When a surface Cu atom (bonded to O, and to N of the adsorbate; 0.3 Å below the adsorbate-free surface's top heavy atom) beside reacted SiH2(NHtBu)2 (split into C8H21N2Si (on Cu and O) and OH (with O from the slab, with no bond to the surface)) on clean Cu2O(111) (coverage 0.81 per nm²) is calculated with HSE06 ΔSCF on r2SCAN+rVV10 geometries (remark: its lab check passed, but had no case like this; another termination may be more stable; the surface is metastable, as it has a lower form; includes a rearrangement of the slab; other products may be lower; less sure for a transition metal in a compound), the copper 2p3/2 core-electron binding energy shift (ΔCEBE) from the same level in the substrate is 0.33 eV.